1. near-interface Ge dangling bond (Ge_3 back-bonds) with added OH, HfO<sub>2</sub> on Ge(001), depth 0.6 Å in the Ge, lower (001) face against HfO<sub>2</sub>, interface 2: HISS (remark: one site in one model; one charge is only metastable; a lower structure may be missing; the passivant also bonds to other atoms; the passivant doesn't stay bonded at the defect; the defect moves or rebonds away from this site; a nearby site is lower; a lower state of another sort isn't counted; its depth differs with its charge; the same calculation in HSE06 missed its lab check) (0/-2) charge transition level above the Ge VBM 1.29 eV
2. a Ge dangling bond (backed by two Ge and one O) with Sb in place of the Ge near the interface of Al2O3 on Ge(001), 0.8 Å into the Ge from interface 1, the upper (001) face of Ge against Al2O3: hybrid DFT (HSE06) (remark: one site in one model; this method missed its lab check) (0/-1) charge transition level above the Ge VBM 0.58 eV